Computed values

Compound & Symmetry & Method & Remark & Formation energy from the elements [eV atom⁻¹] & experimental value \\
\hline
AuLi3 & P4/mmm & PET-OMat-S (machine-learned potential) & - & -0.01 & - \\
GaAl$_2$NSb$_2$ & Imm2 & PET-OMAD-S (machine-learned potential) & - & -0.20 & - \\
Fe$_2$Co$_3$Ni$_3$ & P$\bar{4}$m2 & r²SCAN+rVV10 & doubtful: it includes the strain energy of another functional's geometry & -0.08 & - \\
Ga$_2$AlP$_2$Sb & P3m1 & MACE-MPA-0 (machine-learned potential) & - & -0.30 & - \\
α-SnSe & Pnma & MACE-MPA-0 (machine-learned potential) & doubtful: it includes the strain energy of another functional's geometry & -0.44 & formation enthalpy -86.4 kJ/mol \\
GaSi$_{11}$ & Cm & PET-MAD-S 1.6 (machine-learned potential) & - & 0.42 & - \\
ordered Hf$_{0.5}$Ti$_{0.5}$NbN$_2$ & P2/m & PBEsol & - & -1.60 & - \\
NiW2 & Fm-3m & PBE & - & 0.80 & - \\